DFT results

r2SCAN+rVV10 gives Ba3Al2As4 in No. 62 a CBM effective mass of 1.10 m0.
r2SCAN meta-GGA gives LaPd3Pt2 in P6/mmm a reflectivity (450 nm) of 59 %, a reflectivity (550 nm) of 64 %, a reflectivity (633 nm) of 63 % and a reflectivity (650 nm) of 63 %.
r2SCAN meta-GGA predicts that TaAl in No. 65 has a DOS(E_F) of 0.33 per eV per atom.
r2SCAN+rVV10 shifted to the HSE06 gap gives K2SrCdP2 in No. 26 a theoretical absorption onset relative to the band gap of 0.06 eV, a photon energy at which the direct absorption coefficient reaches 10 μm⁻¹ of 2.54 eV, a direct-transition absorption coefficient α(589 nm) of 4.9 per μm and an ideal solar conversion efficiency of a 0.5 micron thick PV cell without phonon-assisted absorption of 30.3 %.
r2SCAN meta-GGA gives Y2Au3Sn2 in No. 166 a worst-axis ρ_0λ of 39.2 ×10⁻¹⁶ Ω m².
r2SCAN meta-GGA gives MnAu12Al6 in R-3 a N(E_F) with SOC of 0.30 per eV per atom.
r2SCAN meta-GGA predicts that V6FePd in Pm-3 has a Bader volume averaged over V sites of 11.5 Å3, a Bader volume averaged over Fe sites of 16.4 Å3 and a Bader volume averaged over Pd sites of 19.7 Å3.
r2SCAN meta-GGA gives K2NdP5O15 in No. 9 (remark: 4f levels left out) a convex hull distance ΔE_hull of 5 meV per atom and a density of 3.16 g/cm³.